Si, interstitial Sc, charge 0, spin 3/2, about Td symmetry, nucleus: Sc with 10 Si at 2.50 to 2.79 Å, part of the defect and with the most spin by r2SCAN on HSE06 geometries (remark: the ground state is unsure; sensitive to the k-mesh) -> spin-up minus spin-down electron count in the atom's Voronoi cell 0.624 electrons
the gas-phase reaction Zr(GeH3)(NMe2)3 → Zr(NMe2)3 + GeH3 by PBE0-D3(BJ) -> Zr-Ge bond length to the leaving ligand in the reactant 2.786 Å, sum of Wiberg-Mayer bond orders to the leaving ligand 0.75, inverse compliance constant of the breaking bond 96 N/m, sum of Bader atomic charges over the leaving ligand in the reactant -0.57 e, electronic bond dissociation energy without fragment relaxation 304 kJ/mol
amorphous HfO2 with 6.7 OH per nm², reaction OH* + BuSH → SBu* + H2O (BuSH = butanethiol), 1.19 nm² cell, gas at 10 Pa by transition-state theory on rev-vdW-DF2//r2SCAN+rVV10 (remark: this method missed its lab check on sticking probabilities; a lower path may exist; one patch of a glass that a learned potential made; the product can fall back, so it assumes a further step that takes 1 s; with estimated vibrations) -> log10 of the site-normalized net reaction rate in s⁻¹ at 150 °C, with competing channels neglected -8.6, log10 of the site-normalized net reaction rate in s⁻¹ at 250 °C, with competing channels neglected -6.5, log10 of the site-normalized net reaction rate in s⁻¹ at 350 °C, with competing channels neglected -5.1, log10 of the site-normalized net reaction rate in s⁻¹ at 450 °C, with competing channels neglected -4.0
an isolated pair of neutral Ne and Ag atoms, lowest electronic state found, classical scattering by the repulsive part of the potential, by centre-of-mass energy by scalar-relativistic CCSD(T) (remark: not checked against measurements) -> momentum-transport cross section for collisions at 100 eV 3.32 Å², momentum-transport cross section for collisions at 300 eV 1.94 Å², momentum-transport cross section for collisions at 1000 eV 0.961 Å², momentum-transport cross section for collisions at 3000 eV 0.451 Å²
zinc blende AlP [F$\bar{4}$3m], substitutional Fe impurity at the Al site, best-case growth conditions for incorporation, μ_Fe = -0.08 eV and μ_Al = -0.68 eV with the elemental standard states as zero by r2SCAN with HSE06 band edges (remark: not checked against measurements) -> charge-state 0 formation energy (E$_{F}$ at the VB maximum) 1.50 eV, charge-state -1 formation energy (E$_{F}$ at the VB maximum) 3.04 eV, charge-state -2 formation energy (E$_{F}$ at the VB maximum) 5.79 eV, formation energy ΔE$_{f}$ with the Fermi level at the center of the bandgap 1.50 eV
H at an interstitial site in amorphous In-Ga-Zn oxide (In:Ga:Zn = 1:1:2 at. ratio), 162-atom supercell, sample 8 by r2SCAN + transition-state theory (remark: a learned potential made the glass; the activation energy is too high, to judge by measurements) -> log10 D (cm²/s) at 100 °C, q = +1 -16.3, log10 D (cm²/s) at 200 °C, q = +1 -13.2, log10 D (cm²/s) at 300 °C, q = +1 -11.2, log10 D (cm²/s) at 400 °C, q = +1 -9.8
pair of neutral Si and Cu atoms in vacuum, lowest electronic state found, relative to the separated-atom limit by scalar-relativistic r2SCAN (remark: not checked against measurements) -> E$_{int}$ at R = 0.5 Å 789.4 eV, E$_{int}$ at R = 0.6 Å 457.9 eV, E$_{int}$ at R = 0.7 Å 268.6 eV, E$_{int}$ at R = 0.8 Å 153.3 eV, E$_{int}$ at R = 0.9 Å 89.32 eV, E$_{int}$ at R = 1 Å 53.57 eV
B2 ScAg [Pm$\bar{3}$m], DFT-r2SCAN optimised crystal structure by PBEsol + Boltzmann transport with a constant mean free path (remark: the same calculation in r2SCAN missed its lab check) -> apparent carrier conc. n$_{Hall}$ at 295 K (from magnitude of avg. R$_{H}$) 16.7 ×10²² cm⁻³, ratio of Hall mobility to mean free path (in nm) at 295 K 0.362 cm² V⁻¹ s⁻¹
180° domain boundary on (31$\bar{4}$0) in wurtzite BN, kinked IDB*, kink spacing 3½ cells, migrating by kink motion, +4% biaxial strain perpendicular to the polar axis by DFT (PBEsol) (remark: not checked against measurements) -> γ$_{DW}$ 748.4 mJ/m², domain-to-domain polarization change, ΔP 401.8 μC/cm²
4H-SiC [P6$_{3}$mc], complex formed by a Si vacancy defect and interstitial H, polytype 4H, defect charge -3, Si position with 4-fold C coordination at 1.88-1.89 Å by r2SCAN meta-GGA -> mean Bader charge on 3 Si atoms at 3.4 Å from the defect centre 2.74 e
Ca:HfO$_{2}$ in the antipolar Pbca phase, 3.12 cation% Ca, with compensating V_O on 1.56% of O sites, coherent with the (111) plane of the polar phase at +1% biaxial strain, in its own most stable orientation, one SQS supercell (Hf$_{31}$CaO$_{63}$) by DFT-LDA (remark: not checked against measurements) -> energy relative to the polar orthorhombic Pca2_1 film -11.1 meV per formula unit
InP (indium phosphide) [F$\bar{4}$3m], relaxed [100] tensile loading at a fixed hydrostatic pressure of −2 GPa, stress and strain measured from equilibrium at that pressure by DFT (PBEsol) -> true stress at 30% tensile strain 16.5 GPa, true stress at 32.5% tensile strain 16.8 GPa, true stress at 35% tensile strain 16.8 GPa, true stress at 37.5% tensile strain 16.2 GPa
fluorosilicate glass (SiOF) with 7% F (modelled as Si36F8O68), one Xe atom, at one cell's lowest site, centred 3.61 Å from the nearest atom of the undisturbed glass, closest contact Xe to F 3.64 Å by r2SCAN+rVV10 (remark: not checked against measurements; the glass is a bond-switching model) -> incorporation energy relative to the isolated gas species (negative if bound) -0.37 eV, E$_{sol}$(with ZPE) − E$_{sol}$(without ZPE) 0.00 eV
SiI$_{3}$N(CH$_{3}$)$_{2}$(ads) → N(CH$_{3}$)$_{2}$(ads) + SiI$_{3}$(ads) on C49-TiSi$_{2}$(021) (Si termination, a < c < b) by r2SCAN+rVV10//rev-vdW-DF2 (remark: the same calculation in rev-vdW-DF2 missed its lab check; only an estimate, as no saddle converged) -> transition-state energy relative to the adsorbed reactant 1.38 eV, energy of the activated complex relative to the reactant in the gas phase 0.60 eV
amorphous SiO2 with 4.1 OH per nm², reaction O-H* + O-WCl4* → (O)2WCl3* + HCl (later ligand exchange; following O-H* + WCl5 → O-WCl4* + HCl; the grafted W is bonded to one O and one OH of the surface), 1.45 nm² cell by HSE06-D3(BJ)//r2SCAN+rVV10 (remark: not checked against measurements; one patch of a glass that a learned potential made) -> ΔE$_{rxn}$ (separated products) 0.97 eV, energy of reaction to the separated products, best of the sites examined 0.90 eV, ΔE$_{rxn}$ (adsorbed products, before desorption) 0.64 eV, energy cost of desorbing the gaseous product from the surface 0.33 eV
bare Mo(110), diethyl disulfide adsorbed, 1.12 nm² cell, gas at 10 Pa by transition-state theory on optB88-vdW//r2SCAN+rVV10 (remark: not checked against measurements) -> log10 of the fractional coverage of physisorbed or chemisorbed intact molecules in equilibrium with the gas at 250 °C, not counting reactions 0.0
β-Si$_{3}$N$_{4}$, Ca diffusing interstitially, path: the lowest for long-range travel along one line, charge +2 by r2SCAN meta-GGA (remark: not checked against measurements) -> migration barrier at a hydrostatic volumetric strain of -1.5% 0.173 eV, migration barrier at a hydrostatic volumetric strain of +1.5% 0.150 eV, diffusion barrier at -2% equibiaxial strain in the (001) plane 0.218 eV, diffusion barrier at +2% equibiaxial strain in the (001) plane 0.119 eV, diffusion barrier under uniaxial [100] loading, strain -1% 0.169 eV, diffusion barrier under uniaxial [100] loading, strain +1% 0.155 eV
In,Ta-codoped polar orthorhombic Hf$_{0.5}$Zr$_{0.5}$O$_{2}$ (Pca2₁) with 12.5% In and 12.5% Ta on the cation sites, mechanically free, single SQS configuration Hf$_{12}$Zr$_{12}$In$_{4}$Ta$_{4}$O$_{64}$, uniform polarization flip, spacer layers turn polar and polar layers turn into spacers by r2SCAN+rVV10 (remark: not checked against measurements) -> switching barrier E$_{b}$ 61.1 meV per formula unit, energy of the switched state relative to the initial state, with the dopant sites unchanged -1.5 meV per formula unit, c-axis spontaneous polarization, half the polarization change on switching 53.5 μC/cm²
the gas-phase dissociation Ag(CNMe) → Ag + CNMe, CNMe: methyl isocyanide by PBE0-D3(BJ)//ωB97X-D3(BJ) (remark: not checked against measurements) -> bond strength (BDE, 0 K) 0.31 eV
non-crystalline In-Zn oxide of metal composition In:Zn = 5:1, In atom (bonded to 6 O; 3.90 Å from the defect) at an O vacancy (charge +2; the missing O was bonded to 4 In and 1 Zn; nearest metals Zn at 2.2 Å, In at 2.5 Å, In at 2.6 Å, In at 2.7 Å and In at 2.8 Å) by LAK on r2SCAN geometries (remark: such values missed their lab check, which had only other elements; a learned potential made the glass) -> indium-115 quadrupolar coupling C_Q 192 MHz
CO surface species on a Mo$_{5}$Si$_{3}$(110) slab with silicon termination by detailed balance with unit sticking on RPBE//rev-vdW-DF2 (remark: the same calculation in rev-vdW-DF2 missed its lab check on binding energies) -> log10 of the thermal desorption rate constant k$_{des}$ in s⁻¹ at 200 °C 3.4, log10 of the thermal desorption rate constant k$_{des}$ in s⁻¹ at 300 °C 5.5, log10 of the thermal desorption rate constant k$_{des}$ in s⁻¹ at 400 °C 7.0
N on O's site in a stack of orthorhombic Hf0.5Zr0.5O2 between W(001) electrodes with 6.0 more O per nm², 1.3 Å from the electrode's outer plane at interface 2, at a site bonded to 1 Hf + 2 W, 7.5×10¹³ per cm² by r2SCAN meta-GGA (remark: one site in one model) -> ΔN$_{Bader}$ of the electrode due to the defect (positive for electrons gained) -0.21, minimum bond length at the N atom (N–W bond) 1.94 Å, net Bader charge of the N atom -1.50 e
Ti$_{2}$N (titanium nitride) [P4$_{2}$/mnm], C diffusing interstitially, C on the N site with that atom kicked out in the ground state, along the fastest diffusion direction, [001] by RPBE + harmonic transition-state theory on rescaled r2SCAN geometries and vibrations (remark: not checked against measurements; the lowest interstitial has a host atom off its site, which may take a high barrier to reach; in the undisturbed crystal it would dissolve less, bind to vacancies much more strongly and perhaps move faster; reaching this path from the most stable site may cost more) -> log₁₀ D (D in m²/s) at 100 °C -18.2, log₁₀ D (D in m²/s) at 400 °C -13.4, log₁₀ D (D in m²/s) at 800 °C -11.1, diffusion activation energy Q (from the slope of the Arrhenius plot at 400 °C) 0.81 eV, log10 D$_{0}$ (D$_{0}$ in m²/s, T = 400 °C) -7.3
CuI adsorbed on Al-terminated θ-CuAl2(001) precovered with 10.9 Al per nm², periodic surface cell of 1.46 square nanometres by optB88-vdW//rev-vdW-DF2 (remark: the same calculation in rev-vdW-DF2 missed its lab check on clean surfaces; an adsorbed state may be short-lived; it may split as it lands) -> adsorbate binding energy (negative = attractive) -3.58 eV, ΔE$_{ads}$ relative to the clean surface (positive = weaker adsorption) -0.39 eV
aqueous cleavage of the Si-Si bond of SiH(NH2)2-SiH3 (a cluster model of silicon-rich nitride) by OH⁻, 3 extra explicit H2O, [etchant] = 1 M, associative pathway by ωB97M-V/C-PCM//B3LYP-D4 (remark: this method missed its lab check) -> free energy of the pre-reaction complex with respect to the isolated reactants at 25 °C 38.6 kJ/mol, G(TS1) − G(separated reactants) for Si–O formation at 25 °C 44.0 kJ/mol, ΔG(INT1, adduct) at 25 °C relative to separated reactants 16.8 kJ/mol, free energy of the Si–Si cleavage transition state TS2 at 25 °C relative to the reactants at infinite separation 19.3 kJ/mol, G(INT2) − G(separated reactants) at 25 °C (bond broken, new group on the center) -15.8 kJ/mol, ΔG‡ for H transfer via TS3 measured from the separated reactants at 25 °C -2.5 kJ/mol
monoclinic Ga$_{2}$O$_{3}$, complex formed by a substitutional C impurity at the O site and an O vacancy defect, charge +1, spin 1/2, on the O site with 3 Ga at a mean 1.91 Å and the O site with 4 Ga at a mean 2.01 Å, about Cs symmetry, nucleus: Ga with 4 O at 1.88 to 2.17 Å and 1 C at 1.91 Å, 1.91 Å from the atom with the most spin, mean of 2 alike by DD-PBE0 on HSE06 geometries (remark: this charge is never the stable one) -> ⁶⁹Ga quadrupolar coupling constant C$_{Q}$ -59.9 MHz, spin-up minus spin-down electron count in the atom's Voronoi cell 0.000 electrons
Al(CH3)3 adsorbed on Al/Ni-terminated NiAl(110) precovered with 4.3 CO per nm², 0.94 nm² cell by optB88-vdW//rev-vdW-DF2 (remark: the same calculation in rev-vdW-DF2 missed its lab check on clean surfaces) -> adsorbate binding energy (negative = attractive) -1.00 eV, ΔE$_{ads}$ relative to the clean surface (positive = weaker adsorption) -0.07 eV
initially bare rutile SnO2(110), after adsorbing 7.0 HCl per nm², 1.29 nm² cell by r2SCAN+rVV10 (remark: a rebuilt layer, which a real surface needn't reach; from a provisional projection; sensitive to the slab's thickness) -> mean ICOHP of the intact O–Sn back bonds before modification, for surface O bonded to 1 H of the added atoms -6.07 eV, mean ICOHP of the intact O–Sn back bonds after modification, for surface O bonded to 1 added H -4.44 eV
clean Si(001)-2×1, with one As atom in the nearest like top site that isn't bonded to the site, reaction Si2H6(g) → Si2H5* + H* (dissociative adsorption) at the two atoms of one dimer (bare Si and bare Si), 2.36 nm² cell by rev-vdW-DF2//r2SCAN+rVV10 (remark: not checked against measurements) -> adsorption energy before reaction (negative if bound) -0.58 eV, reaction energy from separated reactants to product -2.38 eV
(10$\bar{1}$3) twin boundary in WC-type MoP by RPBE (remark: not checked against measurements) -> grain boundary formation energy 1.274 J/m^2
gaseous Mo(O2CH), name: (formato)molybdenum by binary-encounter-Bethe (BEB) theory on Hartree-Fock orbitals with an ωB97M-V threshold (remark: not checked against measurements; Hartree-Fock's electronic state may differ from DFT's) -> total EI cross section (8 eV) 0.0772 Å², total EI cross section (10 eV) 0.385 Å², total EI cross section (12 eV) 0.859 Å², total EI cross section (15 eV) 2.00 Å², total EI cross section (20 eV) 3.89 Å², total EI cross section (30 eV) 6.66 Å²
surface reaction NH$_{3}$(a) → NH$_{2}$(a) + H(a) on the Si termination of HfSi(210) (unit cell axes b < c < a) by r2SCAN+rVV10//rev-vdW-DF2 (remark: the same calculation in rev-vdW-DF2 missed its lab check) -> transition-state energy relative to the adsorbed reactant 1.28 eV, energy of the activated complex relative to the reactant in the gas phase -0.15 eV